Computed values

compound, system, method, remark, result
regular Al-O bond near the interface of Al2O3 on As-terminated In0.5Ga0.5As(001), "1.0 Å into the amorphous Al2O3 from interface 1, the upper As-terminated (001) face of In0.5Ga0.5As against Al2O3, total charge 0, reaction: Al-O + HF → Al-F + H-O", RPBE + transition-state theory with a kT/h prefactor, one path at one site in one model; the bonds that change differ from those named; not checked against measurements, "log10 of the ZPE-corrected forward rate constant in s⁻¹ at 125 °C -1.3; log10 of the ZPE-corrected forward rate constant in s⁻¹ at 400 °C 4.7; log10 kr (s⁻¹, ZPE-corrected, T = 125 °C) 3.8; log10 kr (s⁻¹, ZPE-corrected, T = 400 °C) 7.7"
substitutional nitrogen (N_O) with additional hydrogen near the a-Al₂O₃/a-InGaZnO₄ heterointerface, 2.7 Å from interface 2 on the amorphous InGaZnO₄ side, HISS, one site in one model; a metastable level in HSE06; the glass itself may hold the carrier; includes a wider rearrangement of the stack; an unsure charge correction; its depth differs with its charge; the same calculation in HSE06 missed its lab check, "Et − Ev (+3/+2), a-InGaZnO₄ 2.75 eV; Et − Ev (+2/+1), a-InGaZnO₄ 3.34 eV"